DFT results

WMoAl10 in P312, +6.75% shear strain between [11-20] and [1-100] / GGA-PBEsol (remark: doubtful) / strain-induced change in total energy: 19.58 meV/atom
Nb2O5 in #25, +1.6% (010) biaxial strain, out-of-plane dimension fixed / GGA-PBEsol (remark: doubtful) / strain-induced change in total energy: 9.671 meV/atom
Al5InSb6 in #21, uniaxially strained by +1.2% along [100] / PET-OMat-S (machine-learned potential) / strain-induced change in total energy: 0.649 meV/atom / uniaxial stress σ (positive in tension): 0.572 GPa
ordered In0.75Al0.25As in #160, +0.75% equibiaxial strain in (0001) / GGA-PBEsol / strain-induced change in total energy: 1.164 meV/atom / direction-averaged in-plane stress σip (positive for tension): 0.893 GPa
ordered Sc0.5In0.5N in #123, uniaxially strained by +0.5% along [001] / DFT-LDA / strain-induced change in total energy: 0.192 meV/atom / uniaxial stress σ (positive in tension): 1.258 GPa
NbO8Ti2V in #35, uniaxially strained by +1.2% along [010] / MACE-MPA-0 (machine-learned potential) / strain-induced change in total energy: 1.202 meV/atom / uniaxial stress σ (positive in tension): 2.807 GPa
Mo2Si6W in #21, -3% equibiaxial strain in (001) / PET-MAD-S 1.6 (machine-learned potential) / strain-induced change in total energy: 31.93 meV/atom / direction-averaged in-plane stress σip (positive for tension): -14.20 GPa
As2Se3 in C2/m, +4.5% biaxial strain in the (100) plane, other dimensions held / DFT-LDA / strain-induced change in total energy: 31.09 meV/atom / direction-averaged in-plane stress σip (positive for tension): 4.390 GPa
ordered GaAs0.875P0.125 in #156, -0.8% equibiaxial strain in (0001) / DFT-LDA / strain-induced change in total energy: 1.734 meV/atom / direction-averaged in-plane stress σip (positive for tension): -1.494 GPa
Ru3Ta in #221, uniaxially strained by +1% along [110] / GGA-PBEsol (remark: doubtful: the k-mesh, or the interpolation on it, may be too coarse) / strain-induced change in total energy: 1.575 meV/atom / uniaxial stress σ (positive in tension): 3.676 GPa
ordered Ge0.75Sn0.25Se0.875Te0.125 in #6, +3% equibiaxial strain in (001) / GGA-PBEsol / strain-induced change in total energy: 6.389 meV/atom / direction-averaged in-plane stress σip (positive for tension): 1.660 GPa
Cr4CuS8V in #216, +1.5% equibiaxial strain in (001) / MACE-MPA-0 (machine-learned potential) (remark: not the ground state) / strain-induced change in total energy: 2.672 meV/atom / direction-averaged in-plane stress σip (positive for tension): 1.606 GPa
ordered Hf0.25Zr0.5Ti0.25O2 in #8, uniaxially strained by +1.5% along [100] / GGA-PBE / strain-induced change in total energy: 0.955 meV/atom / uniaxial stress σ (positive in tension): 1.549 GPa
CoMn2O3 in #71, -2.4% (001) biaxial strain, out-of-plane dimension fixed / MACE-MPA-0 (machine-learned potential) / strain-induced change in total energy: 15.02 meV/atom / direction-averaged in-plane stress σip (positive for tension): -9.234 GPa
wurtzite AsGa, uniaxial [11-20] strain of +3.6%, laterally clamped / PET-OMAD-S (machine-learned potential) / strain-induced change in total energy: 10.10 meV/atom / uniaxial stress σ (positive in tension): 3.807 GPa
MoS2, sheet, +1.2% biaxial strain in its plane / DFT-LDA / strain-induced change in total energy: 4.578 meV/atom / mean normal membrane stress (tension positive): 2.112 N/m
Si6GeSn5 in Cm, +2.25% shear strain between [010] and [001] / GGA-PBEsol / strain-induced change in total energy: 0.966 meV/atom / σ_shear: 0.501 GPa
Hg2Cd2S3Se in P3m1, -0.5% biaxial strain in the (11-20) plane / r²SCAN / strain-induced change in total energy: 0.363 meV/atom / direction-averaged in-plane stress σip (positive for tension): -0.360 GPa
O3RuSr in #140, uniaxial [110] strain of +3%, laterally clamped / GGA-PBE (remark: doubtful) / strain-induced change in total energy: 8.657 meV/atom
HfO5W in #31, uniaxially strained by -0.5% along [100] / SevenNet-0+D3(BJ) (machine-learned potential) / strain-induced change in total energy: 0.267 meV/atom / uniaxial stress σ (positive in tension): -1.187 GPa
Si6CGe5 in P3m1, +1.6% biaxial strain in the (0001) plane / PET-OMat-S (machine-learned potential) / strain-induced change in total energy: 5.413 meV/atom / direction-averaged in-plane stress σip (positive for tension): 2.686 GPa
CGe7 in #156, [0001], [1-100] shear strain component = +4.5% / MACE-MPA-0 (machine-learned potential) / strain-induced change in total energy: 3.906 meV/atom / σ_shear: 1.340 GPa
SnSi4C in P3m1, -1.6% biaxial strain in the (0001) plane / MACE-MPA-0 (machine-learned potential) (remark: doubtful: it relaxed to a cell whose proportions differ from the given one's by over 8%) / strain-induced change in total energy: 0.603 meV/atom / direction-averaged in-plane stress σip (positive for tension): -0.170 GPa
brookite O2Ti in #61, uniaxial [010] strain of -1.5%, laterally clamped / SevenNet-l3i5 (machine-learned potential) / strain-induced change in total energy: 2.136 meV/atom / uniaxial stress σ (positive in tension): -4.153 GPa
ordered In0.75Ga0.25Te0.5Se0.5 in #5, uniaxially strained by -0.8% along [001] / r²SCAN / strain-induced change in total energy: 0.313 meV/atom / uniaxial stress σ (positive in tension): -0.386 GPa
rutile SnO2 in P42/mnm, +3% biaxial strain in the (001) plane / LAK / strain-induced change in total energy: 18.74 meV/atom / direction-averaged in-plane stress σip (positive for tension): 8.282 GPa
HfPtS2Se2, free-standing 2D crystal, under an in-plane biaxial strain of +1.6% / SevenNet-0 (machine-learned potential) / strain-induced change in total energy: 2.918 meV/atom / mean normal membrane stress (tension positive): 0.769 N/m
CaF2 in #225, +1% equibiaxial strain in (111) / PET-MAD-S 1.6 (machine-learned potential) / strain-induced change in total energy: 0.912 meV/atom / direction-averaged in-plane stress σip (positive for tension): 1.106 GPa
AlGaInSb3 in #44, [010], [100] shear strain component = +1.5% / GGA-PBEsol / strain-induced change in total energy: 0.397 meV/atom / σ_shear: 0.276 GPa
Zn2PCl in P3m1, -1.2% biaxial strain in the (0001) plane / PBE+D3(BJ) / strain-induced change in total energy: 2.831 meV/atom / direction-averaged in-plane stress σip (positive for tension): -1.728 GPa
t-Te, -2.25% equibiaxial strain in (0001) / PET-OMat-S+D3(BJ) (machine-learned potential) / strain-induced change in total energy: 0.827 meV/atom / direction-averaged in-plane stress σip (positive for tension): -0.202 GPa
ordered Mo0.75W0.25S2, free-standing 2D crystal, under an in-plane biaxial strain of +3.2% / Stillinger-Weber (force field) / strain-induced change in total energy: 22.81 meV/atom / mean normal membrane stress (tension positive): 3.740 N/m